Computed values

silanol-terminated SiO₂(101) in the α-cristobalite structure, αOH = 4.9 OH/nm² (single silanols only), reaction O-Ru(C5H5)* + N2H4 → O-Ru(NHNH2)* + CpH (co-reactant's ligand exchange; following O-H* + RuCp2 → O-Ru(C5H5)* + CpH; the grafted Ru is bonded to one O and one OH of the surface), surface supercell of 1.63 nm² by r2SCAN+rVV10 (remark: this method missed its lab check on barriers; a spin crossing wasn't calculated) -> forward reaction barrier from the adsorbed state 1.29 eV, ΔE‡ measured from the infinitely separated reactants -0.31 eV, reverse barrier from an intermediate 0.64 eV, overall energy barrier including desorption (largest rise from any state to a later one) 4.01 eV
adsorbate-free Si(100) reconstructed p(2×2) with buckled dimers, reaction HfCp(NMe2)3 → Hf(C5H5)(NMe2)2* + NMe2* (dissociative adsorption), surface supercell of 1.18 nm² by HSE06-D3(BJ)//r2SCAN+rVV10 (remark: r2SCAN+rVV10 missed its lab check on barriers; a barrierless path may exist; a higher saddle may lie on the way; a lower path may exist; the saddle covers only a later part of the step) -> activation barrier from the start of the path 0.12 eV, ΔE‡ measured from the infinitely separated reactants -2.42 eV, reverse reaction barrier 0.68 eV, overall activation energy, largest rise from any state to a later one 0.12 eV